Simulation summary

DFT-r2SCAN run on SrPdF₆ (11-20) surface [R-3m, No. 166], d_slab = 7.3 Å finished: E_vac − E_VBM = 9.01 eV
vdW-DF3-opt2 run on Cu2ZnO3 [Pmmn], (100) surface, 7.8 Å film finished: E_vac − E_VBM = 5.10 eV